Computed values

Q: What does RPBE ΔSCF on r2SCAN+rVV10 geometries give for a surface Co atom (bonded to 7 Si, and to C of the adsorbate; 0.3 Å below the adsorbate-free surface's top heavy atom) beside reacted COS (split into CO (on Co) and S (on Co and Si)) on bare CoSi2(111), ending in a Si-Co-Si trilayer (coverage 0.91 per nm²) (remark: its lab check passed, but had no case like this; its calibration, in a metal, may not carry over; other products may be lower)?
A: The binding energy of the Co 2p3/2 photoemission line (zero at the Fermi level, calibrated using one measured line) is 779.13 eV.

Q: What does RPBE ΔSCF on r2SCAN+rVV10 geometries give for a surface Co atom (bonded to 12 Co; 2.0 Å below the surface's top heavy atom; one of 16 alike) of 1 ML H(fcc)/Co(0001) (remark: its calibration, in a metal, may not carry over; about the mean of a spin-split line)?
A: The binding energy of the Co 2p3/2 photoemission line (zero at the Fermi level, calibrated using one measured line) is 778.28 eV.